| crystal | symmetry | method | result |
|---|---|---|---|
| monoclinic Cu3OF5 | Pc | r2SCAN | formation energy -1.5 eV/atom |
| triclinic Li2AgZnF6 | P1 | r2SCAN shifted to the HSE06 gap | refractive index at long wavelengths 1.61; electronic permittivity 2.59; refractive index at 589 nm 1.66; birefringence at long wavelengths 0.174; birefringence at 589 nm 0.226; Abbe number 10 |
| monoclinic Ce(PO4)Cl | C2/m | r2SCAN | quadrupole coupling size (Cl) 10.3 MHz; highest NQR line (Cl) 5.65 MHz |
| NaCl-type TbN | - | r2SCAN | electrons per atom (filled shells, Tb 5d) 1.5; band centre from the valence band top (filled shells, Tb 5d) -2.00 eV; electrons per atom (filled shells, N 2p) 4.1; band centre from the valence band top (filled shells, N 2p) -1.80 eV |
| tetragonal Sc4HfAl5 | P4/mmm | r2SCAN | plasma frequency 3.86 eV; rms Fermi velocity 4.28 ×10⁵ m/s; resistivity times mean free path 16.0 ×10⁻¹⁶ Ω m²; lowest plasma frequency 3.04 eV; highest plasma frequency 4.22 eV; resistivity times mean free path along best axis 13.4 ×10⁻¹⁶ Ω m² |
| monoclinic Cs3Pu(PO4)2 | C2/m | r2SCAN | electron mass (along b) 7.6 m_e |
| TiPdCu | I4mm | r2SCAN | volume 14 Å³/atom |
| NiAuBi2 | P-3m1 | r2SCAN | permittivity at 633 nm (ε1) -8.3; permittivity at 633 nm (ε2) 25 |
| orthorhombic NbVNi | Imma | r2SCAN | states at the Fermi level 1.10 per eV per atom |
| monoclinic K2Ni2CrSe4 | C2/m | HSE06 | calculated band gap 0.0 eV |
| tetragonal TlAg2AlSe4 | I-4 | r2SCAN + spin-orbit coupling | valence split off energy 0.20 eV; valence spin splitting 25 meV; valence spin splitting coefficient α 0.24 eV Å; conduction spin splitting 0.00 meV; conduction spin splitting coefficient α 0.09 eV Å |
| Ba3CaMg | Pm-3m | r2SCAN | magnetisation 0.017 T; spin polarisation at Fermi level 25 % |
| Sr4Ti4O11 | Amm2 | r2SCAN+U | plasma frequency 1.77 eV; rms Fermi velocity 2.97 ×10⁵ m/s; resistivity times mean free path 48.1 ×10⁻¹⁶ Ω m²; lowest plasma frequency 1.68 eV; highest plasma frequency 1.87 eV; resistivity times mean free path along best axis 43.3 ×10⁻¹⁶ Ω m² |
| ZrZnGe2 | P4/nmm | r2SCAN | nearest neighbours (Zn–Ge) 2.62 Å; nearest neighbours (Ge–Ge) 2.70 Å; nearest neighbours (Zr–Ge) 2.80 Å |
| tetragonal Cs2BaCeF8 | I-4m2 | HSE06 | calculated band gap 4.5 eV |
| monoclinic Zr2NiAl2 | C2/c | r2SCAN | colour CIELAB (L*) 73; colour CIELAB (a*) 2; colour CIELAB (b*) -1; colour CIELAB (C*) 2 |
| trigonal CsSrLaBr6 | P-31c | r2SCAN+rVV10 | field gradient Vzz (Br) -4.44 ×10²¹ V/m²; field gradient's asymmetry (Br) 0.85; quadrupole coupling size (Br) 33.2 MHz; highest NQR line (Br) 18.5 MHz |
| Ho3CuGeS7 | P63 | r2SCAN | quadrupole coupling size (Ge) 8.11 MHz; highest NQR line (Ge) 1.35 MHz |
| orthorhombic SrIrIn3Ga | Pmma | r2SCAN | nearest neighbours (Ir–Ga) 2.42 Å; nearest neighbours (Ir–In) 2.84 Å; nearest neighbours (Sr–Ir) 3.29 Å |
| rhombohedral Ac2IrTe | R-3m | r2SCAN+rVV10 | volume 33 Å³/atom |
| rhombohedral Tl2HfBr6 | R-3 | r2SCAN + spin-orbit coupling | r2SCAN gap with the coupling 3.26 eV |
| Na2BiInSe4 | P2/m | r2SCAN+rVV10 | volume 25 Å³/atom |
| Tl3BiPu2Te6 | C2/m | r2SCAN+rVV10 | calculated least direct gap 0.55 eV; calculated band gap with spin-orbit coupling 0.25 eV |
| trigonal LaAcNi2Sb2 | P-3m1 | r2SCAN | states at Fermi level with spin-orbit coupling 0.33 per eV per atom |
| rhombohedral Ba2MgSbO6 | R-3m | HSE06 | calculated gap of one spin 5.47 eV |
| RbAgRuBr6 | C2 | r2SCAN+rVV10 | electrons per atom (filled shells, Br 4p) 5.4; band centre from the valence band top (filled shells, Br 4p) -2.48 eV |
| orthorhombic C2H8N2O3Pt | P2_12_12_1 | r2SCAN+rVV10 | electrons per atom (filled shells, C 2p) 2.1; band centre from the valence band top (filled shells, C 2p) -6.41 eV; electrons per atom (filled shells, O 2p) 4.7; band centre from the valence band top (filled shells, O 2p) -4.29 eV |
| monoclinic YPdZn | C2/m | r2SCAN | resistivity times mean free path along worst axis 22.1 ×10⁻¹⁶ Ω m² |
| tetragonal Hf5Co2Ir | I4/mcm | r2SCAN | states at the Fermi level per eV per atom of its element (Hf 5d) 0.74; states at the Fermi level per eV per atom of its element (Co 3d) 0.62; states at the Fermi level per eV per atom of its element (Ir 5d) 0.21 |
| tetragonal Ni12AgSb3 | P4/mmm | r2SCAN | mean Bader charge (Ni) -0.07 e; mean Bader charge (Ag) -0.17 e; mean Bader charge (Sb) 0.33 e |
| Cs2AlBS4 | Fddd | r2SCAN+rVV10 | nearest neighbours (B–S) 1.97 Å; nearest neighbours (Al–S) 2.22 Å; nearest neighbours (Cs–S) 3.46 Å |
| orthorhombic Ti6AgIn5 | Cmmm | r2SCAN | net magnetic moment 0.0 μB/atom |